First-principles data

According to HSE, FrMnInF6 [Imma] has a computed VBM–CBM gap of 3.41 eV.
According to r²SCAN, Mn5Pd15B [P4/mmm] has a computed VBM–CBM gap of 0.00 eV.
According to HSE, cubic sodium bromate [P213] has a computed VBM–CBM gap of 6.35 eV. In the lab, NaBrO3 (P213) shows an optical gap of 4.85 eV (single crystal, fundamental absorption, indirect transitions, optical absorption).
According to HSE, rhombohedral NiSc2SnO6 [R3] has a computed VBM–CBM gap of 4.82 eV.
According to HSE, Li8N2Po [I41md] has a computed VBM–CBM gap of 2.75 eV.
According to HSE, trigonal ordered W0.5Mo0.5TeSe [P3m1] has a computed VBM–CBM gap of 0.64 eV.
At the HSE level, tetragonal K2VBr4F2 [I4/mmm] shows a computed VBM–CBM gap of 2.50 eV.
At the HSE level, triclinic FeCl6 [P-1] shows a computed VBM–CBM gap of 1.12 eV.
At the HSE level, RhPSe [P213] shows a computed VBM–CBM gap of 1.85 eV.
At the r2SCAN+rVV10 level, orthorhombic Ce2OSBr2 [Pmc21] shows a computed VBM–CBM gap of 0.41 eV.
At the r²SCAN level, monoclinic Ra2SrUO6 [P21/c] shows a computed VBM–CBM gap of 2.50 eV.
At the HSE level, rhombohedral CaFe2Sb2(PO4)6 [R-3] shows a computed VBM–CBM gap of 4.43 eV.